ZnTe (F-43m) with In on 3.12% of the Zn sites (5.6×10²⁰ cm⁻³), periodic array of neutral dopants, at the undoped r2SCAN+rVV10 lattice, no spin-orbit coupling by LAK on r2SCAN geometries (remark: not checked against measurements) => calculated mean energy of the majority-spin In s level in the gap (above the valence band edge) 1.79 eV, calculated bottom of the majority-spin In s level in the gap (above the valence band edge) 1.49 eV, calculated top of the majority-spin In s level in the gap (above the valence band edge) 1.87 eV, filling of the majority-spin In s level in the gap 100 %, share on In of the majority-spin In s level in the gap 32 %